| Formula | System | Method | Remark | Result |
|---|---|---|---|---|
| bare Co(0001) slab | C atom (bonded to 2 O and C, and to Co of the surface) of intact adsorbed CF3COOH, surface concentration Γ = 1.19 nm⁻² | r²SCAN+rVV10 | - | shortest bond length C-O 1.38 Å; longest bond length C-O 1.43 Å; bond length C-C 1.52 Å; bond length C-Co (to the surface) 1.92 Å; height above the adsorbate-free surface's top heavy atom 1.9 Å |
| amorphous In-Ga mixed oxide with a molar In-to-Ga ratio of 2:1 | Ga atom (bonded to 6 O; 3.41 Å from the defect) at an O vacancy holding one H (charge -1; as H on metal; the missing O was bonded to 2 In and 1 Ga; nearest metals Ga at 1.5 Å, In at 2.0 Å, In at 2.6 Å, In at 3.2 Å and Ga at 3.2 Å) | LAK on r²SCAN geometries | such values missed their lab check; a learned potential made the glass; it may ionize in a larger cell; metals trap two of the electrons, and in HSE06 such forms are almost never as stable as charge +1; the sign means little, as η is near 1 | quadrupole coupling C_Q of ⁷¹Ga 13.0 MHz |
| reaction Ru(acac)3* → Ru(acac)2* + acac* on Ru(0001) precovered with 3.1 C₂H₅ per nm² | 1.59 nm² cell, acac: acetylacetonate | RPBE//rev-vdW-DF2 | a lower path may have been missed; any barrier to entering the layer is left out; only an estimate, as no saddle converged | energy of the transition state relative to the gas-phase reactant 3.33 eV |
| interstitial O near the interface of Al2O3 on 4H-SiC(0001) | 0.4 Å into the amorphous Al2O3 from interface 2, the C face, (000-1), of 4H-SiC against Al2O3, bonded to 3 Si at charge +2, bonded to 2 Al + 1 C at charge -2 | TASK | one site in one model; includes a wider rearrangement of the stack; the defect moves or rebonds away from this site; its depth differs with its charge; the same calculation in HSE06 missed its lab check | transition level above valence band of 4H-SiC (+2/-2) 0.73 eV |